Computed values

Compound, Space group, Functional, Result
K5In3F14, P4/mnc, DFT-HSE06, calculated Eg (direct) 7.03 eV; calculated Eg (with SOC) 7.03 eV
Sr(SH)Br, P6₃mc, r²SCAN+rVV10, calculated Eg (direct) 4.32 eV
C15H16Cl2N2Pd, P-1, r²SCAN+rVV10, calculated Eg (direct) 2.13 eV
K₂Cu₂NpSe₄, C2/m, DFT-HSE06, calculated Eg (direct) 1.41 eV
Sr₂InSbS₅, Cmc2₁, DFT-HSE06, calculated Eg (direct) 2.42 eV; calculated Eg (with SOC) 1.87 eV; calculated smallest direct gap including spin–orbit coupling (SOC) 2.37 eV
Li₃YPu₂Te₆, C2/m, DFT-HSE06, calculated Eg (direct) 1.59 eV
Tl4Sn5Sb8Se24, C2/m, DFT-HSE06, calculated Eg (direct) 0.34 eV
TlLuP2S6, P21, DFT-HSE06, calculated Eg (direct) 3.33 eV; calculated Eg (with SOC) 3.07 eV; calculated smallest direct gap including spin–orbit coupling (SOC) 3.15 eV
K₂B₄O₅(OH)₄·H₂O, P1̄, DFT-HSE06, calculated Eg (direct) 7.15 eV; calculated Eg (with SOC) 7.10 eV
Ca₃MnI₈, R3̄m, DFT-HSE06, calculated Eg (direct) 3.91 eV; calculated Eg (with SOC) 3.75 eV
RbCuCdO₂, P2/c, DFT-HSE06, calculated Eg (direct) 3.00 eV; calculated Eg (with SOC) 2.75 eV
CaMn₂O₄, I4₁/a, DFT-HSE06, calculated Eg (direct) 3.62 eV
K₂LiCaBr₅, Cmc2₁, DFT-HSE06, calculated Eg (direct) 5.67 eV; calculated Eg (with SOC) 5.52 eV; calculated smallest direct gap including spin–orbit coupling (SOC) 5.52 eV
Yb(IO3)3, P21/c, DFT-HSE06, calculated Eg (direct) 4.37 eV
C₁₈H₂₂Cl₄N₁₀O₃Re₂, C2/m, DFT-HSE06, calculated Eg (direct) 2.67 eV; calculated Eg (with SOC) 2.56 eV; calculated smallest direct gap including spin–orbit coupling (SOC) 2.59 eV
Na₅AlO₄, Pmmn, DFT-HSE06, calculated Eg (direct) 4.07 eV; calculated Eg (with SOC) 4.07 eV
Ba₂LaTaO₆, Fm3̄m, DFT-HSE06, calculated Eg (direct) 4.97 eV; calculated Eg (with SOC) 4.91 eV; calculated smallest direct gap including spin–orbit coupling (SOC) 4.91 eV
C₁₂H₁₂HgI₂N₂, P1̄, r²SCAN+rVV10, calculated Eg (direct) 2.57 eV; calculated Eg (with SOC) 2.31 eV
Li₂Sn₅Cl₁₂, C2/m, r²SCAN+rVV10, calculated Eg (direct) 2.57 eV; calculated Eg (with SOC) 2.31 eV
C₅H₇N₉, Pc, DFT-HSE06, calculated Eg (direct) 4.77 eV; calculated Eg (with SOC) 4.75 eV
AsTeS₂, P1, DFT-HSE06, calculated Eg (direct) 1.58 eV; calculated Eg (with SOC) 1.49 eV; calculated smallest direct gap including spin–orbit coupling (SOC) 1.59 eV
NaGa₂UBr₈, P2/m, DFT-HSE06, calculated Eg (direct) 0.24 eV
(NH₄)₂Co[B₆O₇(OH)₆]₂·4H₂O, P1̄, DFT-HSE06, calculated Eg (direct) 5.14 eV
NaMnS₂, Pmn2₁, DFT-HSE06, calculated Eg (direct) 1.29 eV